the reaction SiH2Cl2* → SiH2Cl* + Cl* on Ni/Si-terminated NiSi(111) precovered with 1.9 (Cp) per nm², 1.54 nm² cell by RPBE//rev-vdW-DF2 (remark: not checked against measurements; an adsorbed state may be short-lived) -> reaction energy for separately adsorbed reactants and products -1.38 eV
reaction Al(N(CH3)2)Cl* → Al(N(CH3)2)* + Cl* on Al/Cu-terminated θ-CuAl2(101) by rev-vdW-DF2 (remark: this method puts whole depositions too far uphill) -> reaction energy for separately adsorbed reactants and products 0.24 eV